Computed values

HSE06 run on rhombohedral ScInO3 (R3), Cd_{In} (site 1 of 2), on 1 of 8 sublattice sites finished: substitution energy E_sub = 3.88 eV
optB88-vdW run on Na2TcI6 (R-3), Br substituting for I, 1 in 24 (remark: doubtful: it includes the strain energy of another functional's geometry) finished: substitution energy E_sub = -0.33 eV
MACE-MPA-0+D3(BJ) (machine-learned potential) run on cubic Nb3Al2C (P4_132), Tl_{Al}, on 1 of 8 sublattice sites finished: substitution energy E_sub = 1.39 eV
SevenNet-l3i5 (machine-learned potential) run on tetragonal MgAu2Sn (P4/mmm), Li_{Au}, on 1 of 16 sublattice sites (remark: doubtful: it relaxed to a cell whose proportions differ from the given one's by over 8%) finished: substitution energy E_sub = -0.22 eV
HSE06 run on monoclinic SnGe5SSe5 (Pm), Te_{Se} (site 5 of 5), on 1 of 10 sublattice sites (remark: doubtful: it includes the strain energy of another functional's geometry) finished: substitution energy E_sub = 0.31 eV
PBEsol run on D022 NbAl3 (I4/mmm), Sb substituting for Al (site 1 of 2), 1 in 27 finished: substitution energy E_sub = 1.92 eV
HSE06 run on Cu2CdSiS2Se2 (Fmm2), Sb substituting for Se, 1 in 8 finished: substitution energy E_sub = 2.10 eV
r2SCAN+D3(BJ)-ATM run on InNbO4 (P2/c), Lu substituting for Nb, 1 in 4 finished: substitution energy E_sub = 3.64 eV
HSE06 run on SnGe11 (R3), Si substituting for Sn, 1 in 4 finished: substitution energy E_sub = -0.13 eV
r2SCAN run on trigonal Hf4In2BN (P-3m1), Si_{In}, on 1 of 8 sublattice sites finished: substitution energy E_sub = 0.30 eV
MACE-MPA-0 (machine-learned potential) run on tetragonal Mn2CoAl3 (P4/mmm), Sn_{Al} (12-fold site), on 1 of 12 sublattice sites finished: substitution energy E_sub = 1.34 eV
SevenNet-0 (machine-learned potential) run on Hf5Pd3 (P4/mmm), Au substituting for Pd (site 1 of 2), 1 in 12 finished: substitution energy E_sub = 0.27 eV
HSE06 run on monoclinic CaSn2Br6 (C2/m), Ga_{Sn}, on 1 of 6 sublattice sites (remark: doubtful: it includes the strain energy of another functional's geometry) finished: substitution energy E_sub = 1.09 eV
HSE06 run on monoclinic CdAl4Sb4S (Cm), P_{Sb} (site 2 of 4), on 1 of 12 sublattice sites finished: substitution energy E_sub = -0.56 eV
PET-OMat-S (machine-learned potential) run on In2Al4N3P3 (P3m1), Fe substituting for Al (site 4 of 4), 1 in 12 finished: substitution energy E_sub = 1.77 eV
SevenNet-0 (machine-learned potential) run on cubic Sc3In, Sn_{In}, on 1 of 8 sublattice sites finished: substitution energy E_sub = -0.64 eV
HSE06 run on tetragonal LaZnGa3 (I4mm), Ge_{Ga} (5-fold site), on 1 of 15 sublattice sites (remark: doubtful: it includes the strain energy of another functional's geometry) finished: substitution energy E_sub = 0.38 eV
HSE06 run on trigonal MgCdZnSe3 (P3m1), P_{Se} (next to 1 Cd and 3 Mg), on 1 of 12 sublattice sites (remark: doubtful: it includes the strain energy of another functional's geometry) finished: substitution energy E_sub = 3.20 eV
r2SCAN+SOC run on MAX-phase Ta2GaC, Bi_{Ta}, on 1 of 16 sublattice sites finished: substitution energy E_sub = 5.68 eV
HSE06 run on tetragonal BeHgGeSe4 (I-4), Al_{Ge}, on 1 of 5 sublattice sites (remark: doubtful: it includes the strain energy of another functional's geometry) finished: substitution energy E_sub = -0.28 eV
SevenNet-l3i5 (machine-learned potential) run on SnGeSi2O8 (P-4), N substituting for O (next to 1 Si), 1 in 16 finished: substitution energy E_sub = 4.90 eV
LDA run on NiAs-type TiSe, Cd_{Ti}, on 1 of 18 sublattice sites (remark: doubtful: it includes the strain energy of another functional's geometry) finished: substitution energy E_sub = 3.09 eV
optB88-vdW run on θ-TaN (P-6m2), K_{Ta}, on 1 of 18 sublattice sites (remark: doubtful: it includes the strain energy of another functional's geometry) finished: substitution energy E_sub = 6.84 eV
r2SCAN run on chalcopyrite-type CuPN2, Bi_{Cu}, on 1 of 8 sublattice sites (remark: doubtful: two programs disagree under PBEsol) finished: substitution energy E_sub = 6.58 eV